At the DFT-HSE06 level, Br2 Cd3 Cl1 Sb1 in #6 shows a computed band gap of 1.4 eV. In the lab, TiO2 (phase not stated) shows a formation enthalpy of -944.7 kJ/mol (298 K). At the r2SCAN+D3(BJ)-ATM level, TiO2 in Pnma shows a formation energy of -3.3 eV/atom. At the DFT-HSE06 level, Co2 Ga3 Ni1 in #123 shows a volume of 12 Å³/atom. At the PET-OMAD-S (machine-learned potential) level, Mo1 V4 in #166 (P = 12 GPa) (remark: without LO-TO splitting) shows a highest zone-center phonon frequency of 285 cm-1. According to DFT-HSE06, Mn2 Pd1 Sc3 in #123 has a net magnetic moment of 1.3 μB/atom. According to rSCAN, Bi2 Cd1 N4 Si1 in #121 (P = 10 GPa) has a density of states within about 0.2 eV of the Fermi level of 0.075 states/eV per atom. At the HISS level, Au2 Bi3 Ca6 Cu1 in #71 (remark: doubtful: the k-points may have missed a band edge, or a crossing of bands) shows a computed band gap of 0.2 eV. According to DFT-r2SCAN, CsMnSe2 in I-4m2 (remark: doubtful; without LO-TO splitting) has a highest zone-center phonon frequency of 241 cm-1. According to BEEF-vdW, Al1 Ga3 S4 Se1 Te1 in #8 (remark: doubtful: it includes the strain energy of another functional's geometry) has an energy of mixing from Ga3AlSeTe5 and Ga3AlSeS5 in the Cm structure of 38.59 meV/atom. At the HLE16 level, Ge1 In2 O7 Si1 in #74 shows a mean electronic relative permittivity of 3.812 and a long-wavelength refractive index (mean over directions) of 1.952. At the rVV10 level, Pt2 S5 Se1 Zr1 in #156 shows a volume of 21 Å³/atom. At the r2SCAN+D3(BJ)-ATM level, LaZrBiO6 in P312 (on the lattice of LaZrSbO6) (remark: without LO-TO splitting) shows a highest zone-center phonon frequency of 663 cm-1.